HfOS [P213, No. 198] by CHGNet 0.3.0 (machine-learned potential) => longitudinal speed of sound in a polycrystal 3.945 km/s, transverse speed of sound in a polycrystal 1.585 km/s, elastic Debye temperature 214.5 K
ordered Hg0.5Zn0.5S0.5Se0.5 [P3m1, No. 156] by PBEsol => lattice constant a 4.044 Å, lattice constant c 13.49 Å, density 6.552 g/cm³, mean distance to the nearest neighbour 2.447 Å, shortest distance from Hg to its first shell of neighbours 2.511 Å, longest distance from Hg to its first shell of neighbours 2.622 Å
AuIn2 [R3m, No. 160] by PBEsol (remark: doubtful: it includes the strain energy of another functional's geometry) => formation energy -0.01 eV/atom; vs measured: AuIn2 (Fm-3m): formation enthalpy -18 kcal/mol (298.15 K)
MgSn5O6 [P4mm], +1.6% biaxial strain in the (001) plane by MS2 => mean electron effective mass 0.35 m_e
ordered RbAuI1.5Cl1.5 [Fmm2, No. 42], on the lattice of Cs2Au2I3Cl3 by HSE06@PBE => theoretical band gap 1.01 eV
SnSiGe2 [Pm], -0.75% biaxial strain in the (100) plane by PBE => density of states within about 0.4 eV of the Fermi level 0.074 states/eV per atom, energy relative to the unstrained cell 1.147 meV/atom, mean in-plane stress, positive in tension -0.898 GPa
Ag2CuSn [Pmm2], +0.5% uniaxial strain along [001] by LDA => volume 16.5 Å³/atom
In5Al2N7 [C2, No. 5], +1.6% biaxial strain in the (001) plane, other dimensions held by rev-vdW-DF2 (remark: doubtful) => hole mass (harmonic mean over directions) 0.175 m_e